Computed values

r2SCAN with HSE06 band edges gives the point defect Si_As in zircon-type YAsO4 (under the most favorable growth conditions for the defect) (remark: further charges may be stable) a formation energy (EF = Eg/2) of 0.06 eV. r²SCAN predicts that the (001) LaCoSi3 surface [I4mm] (top layer Co, then 2 Si) has a workfunction of 4.5 eV. r2SCAN with HSE06 band edges predicts that the point defect Ta_U in UO2Cl2 [Pnma] (remark: further charges may be stable) has a photoluminescence linewidth at room temperature for recombination of a conduction-band electron with the defect in charge state 0 of 0.59 eV. r²SCAN gives the (010) Mn2B3 surface [Cmcm] (top layer Mn, then B) a mean in-plane tensile surface stress of 1.6 N/m. HSE06 predicts that the (100) Ag2CuVTe4 surface [P-42m] (top layer a half layer of Ag, then 2 Te, from the bulk band edges) has an E_vac − E_CBM of 3.3 eV. r2SCAN with HSE06 band edges predicts that the point defect V_O in YAlTeO6 [P-31c] (remark: further charges may be stable) has a photoluminescence linewidth at room temperature for recombination of a conduction-band electron with the defect in charge state +1 of 0.75 eV. HSE06 predicts that the (103) surface of InSbSe3 [Pnma] (ending in Se over Sb, Se, 2 Se, Se, InSe and Sb, from the bulk band edges) has a valence band maximum below the vacuum level of 5.7 eV. HSE06 gives N on O's site next to interstitial H in monoclinic ZrO2 [P21/c] a net spin moment at charge +2 of 0 Bohr magnetons, a net spin moment at charge 0 of 0 Bohr magnetons and a net spin moment at charge -2 of 0 Bohr magnetons. HSE06 predicts that interstitial Ti in cubic SrTiO3 [Pm-3m] (remark: The perfect crystal gains by a distortion that a defect or a carrier set off in the larger supercell, so it is probably unstable at 0 K, and these numbers are for the undistorted form) has a zero-phonon line (ZPL) for hole capture at q = +3 of 2.53 eV, an E_rel (h⁺ capture at q = +3) of 0.93 eV, a mean phonon energy ħω for hole capture at q = +3 of 61 meV, a lower-bound Huang-Rhys factor for capture of a hole by the defect with charge +3 of 15.2, a classical barrier height Eb for nonradiative h⁺ capture at q = +3 of 0.69 eV and a photoluminescence peak energy for radiative recombination of a valence-band hole with the defect in charge state +3 of 1.60 eV. r²SCAN predicts that the (B_Si + La_Hf) complex in zircon-type HfSiO4 (remark: the host may rearrange around B_Si–La_Hf(+1)) has a donor level (0/+1) above Ev of -0.13 eV. HSE06 predicts that the (Ga_Cd + P_Te) complex in sphalerite-type CdTe (remark: the host may rearrange around P_Te(+1)) has a binding energy for EF at the VBM (energy released on pairing) of 0.35 eV. r²SCAN gives the (10-2) surface of SrCa(O2)2 [C2] (ending in O over O and SrCa) an outward displacement of the outermost O atoms relative to the slab centre of -0.15 Å.